{"compound": "C8H6Se2", "space_group": "P21/c", "system": "on the lattice of C8H6S2", "method": "r2SCAN+D3(BJ)", "hole mass (harmonic mean over directions) [m_e]": 2.578}
{"compound": "CsAgAu2Se2", "space_group": "C2/m, #12", "method": "LAK", "hole mass (harmonic mean over directions) [m_e]": 0.558}
{"compound": "RbKC2O2", "space_group": "Cmcm, #63", "system": "ε_[010] = +1.5%, uniaxial", "method": "LDA", "remark": "doubtful", "hole mass (harmonic mean over directions) [m_e]": 2.605}
{"compound": "Mg3Be2Se4Te", "space_group": "Imm2", "method": "PBEsol", "hole mass (harmonic mean over directions) [m_e]": 0.566}
{"compound": "Mg6S2SeTe3", "space_group": "P3m1, #156", "method": "r²SCAN", "hole mass (harmonic mean over directions) [m_e]": 0.554}
{"compound": "C2H7N3O2", "space_group": "P-1, #2", "system": "(010)-plane biaxial strain: -2.4%", "method": "rVV10", "remark": "doubtful", "hole mass (harmonic mean over directions) [m_e]": 3.279}
{"compound": "Mg2TiSiN4", "space_group": "Pmc21, #26", "method": "PBEsol", "remark": "doubtful", "hole mass (harmonic mean over directions) [m_e]": 1.180}
{"compound": "CsGaSe3", "space_group": "Cc, #9", "system": "under +1.5% shear between [100] and [010]", "method": "PBEsol", "hole mass (harmonic mean over directions) [m_e]": 1.279, "energy relative to the unstrained cell [meV/atom]": 0.192, "shear stress [GPa]": 0.123}
{"compound": "PbCd3S4", "space_group": "Pm, #6", "system": "(001)-plane biaxial strain: +2.25%", "method": "PBEsol", "hole mass (harmonic mean over directions) [m_e]": 0.857, "energy relative to the unstrained cell [meV/atom]": 5.095, "mean in-plane stress, positive in tension [GPa]": 1.434}
{"compound": "In2Al4As5Sb", "space_group": "P3m1, #156", "method": "r²SCAN", "hole mass (harmonic mean over directions) [m_e]": 0.265}
{"compound": "Rb2KAg3Sb2", "space_group": "R-3m, #166", "method": "PBEsol", "hole mass (harmonic mean over directions) [m_e]": 0.693}
{"compound": "KIBr2", "space_group": "R-3m, #166", "method": "SCAN", "hole mass (harmonic mean over directions) [m_e]": 2.084}